Calculations on magnesium monoxide(10-10) surface [P63/mmc, hexagonal] with r2SCAN yield an E_surf of 1.6 J/m2. In the lab, MgO (Fm-3m) shows a surface energy of 1.2 J/m² (single crystal, solid-vapour). Calculations on ordered Mg0.5Zn0.5Se(100) surface [Pmn21, orthorhombic] with r2SCAN+rVV10 yield an E_surf of 0.6 J/m2. Calculations on the (010) surface of Ca2MgN2 [Cmc21] with r2SCAN yield an E_surf of 1.1 J/m2. Calculations on the (01-18) surface of HgInAsSe [R3m] with r2SCAN+rVV10 yield an E_surf of 0.5 J/m2. Calculations on Na1 O3 W1(010) surface [Cmcm, orthorhombic] with r2SCAN yield an E_surf of 0.5 J/m2. With r2SCAN, we obtain for Cu1 Ni1 Sb2(010) surface [Pnnm, orthorhombic] (NSP calculation) an E_surf of 0.6 J/m2. Calculations on Cu1 O12 Pb4 V3(11-20) surface [P-3, trigonal] with r2SCAN (remark: perhaps lowered by a distortion) yield an E_surf of 0.3 J/m2. With r2SCAN, we obtain for η-carbide-type Ti4Ir2O(100) surface an E_surf of 2.4 J/m2.